First-principles data

Q: What does PBEsol give for the H_O defect in α-aluminum oxide (relaxed off-site H, interstitial–vacancy-like configuration, defect charge -1)?
A: The hydrogen–oxygen separation for the 3rd to 4th closest O atoms in the combined coordination environment of H and its starting site is 2.19 Å, the k_stretch(H–O) for the 3rd–4th closest O to H among those adjacent to it or to its initial site is 3.4 eV/Å², the H–O distance (5th nearest O among the neighbors of H and of its original site) is 2.28 Å, the H–O stretching force constant for the 5th nearest O among the neighbors of H and of its initial site is 2.9 eV/Å², the distance r(H–Al) to the 3rd nearest of the Al atoms adjacent to H or to its site before relaxation is 2.51 Å and the H–Al bond-stretching force constant (3rd closest Al atom among the neighbours of H and of its original site) is -0.1 eV/Å².

Q: What does PBEsol give for the Hᵢ defect in baddeleyite (zirconium dioxide) (q = +1)?
A: The shortest H–O interatomic distance is 0.99 Å, the radial force constant of the shortest H–O pair is 36.3 eV/Å², the distance between H and its 2nd closest neighboring O atom is 1.88 Å, the H–O stretching force constant for the 2nd nearest O atom is -1.1 eV/Å², the H–O distance (3rd nearest O atom) is 2.25 Å and the H–O stretching force constant for the 3rd nearest O atom is -0.6 eV/Å².

Task: estimate the r2SCAN result for the Hᵢ defect in β-gallium(III) oxide [#12] (q = +1).
Answer: shortest H–O interatomic distance 1.08 Å, radial force constant of the shortest H–O pair 12.5 eV/Å², distance between H and its 2nd closest neighboring O atom 1.39 Å, H–O stretching force constant for the 2nd nearest O atom -3.6 eV/Å², hydrogen–gallium distance for the 2 closest gallium neighbors 2.37 Å and spring constant along the H–Ga axis for each of the 2 nearest Ga atoms 2.8 eV/Å²

Task: estimate the r2SCAN result for the H_O defect in monoclinic hafnia [#14] (O_3c site, charge state q = +1).
Answer: shortest H–O interatomic distance 2.43 Å, radial force constant of the shortest H–O pair 2.1 eV/Å², distance between H and its 2nd closest neighboring O atom 2.47 Å and H–O stretching force constant for the 2nd nearest O atom 1.9 eV/Å²

Task: estimate the PBEsol result for the Hᵢ defect in indium gallium zinc oxide [#160] (ordered model, q = +1) (remark: its small supercell probably lowers the symmetry).
Answer: shortest H–O interatomic distance 0.99 Å, H–O distance (2nd to 3rd nearest O atoms) 2.16 Å, hydrogen–zinc distance for the 2 closest zinc neighbors 2.21 Å, H–Zn distance (3rd nearest Zn atom) 2.26 Å, interatomic distance r(H–O) to the 4th closest O atom 2.27 Å and shortest H–In interatomic distance 2.36 Å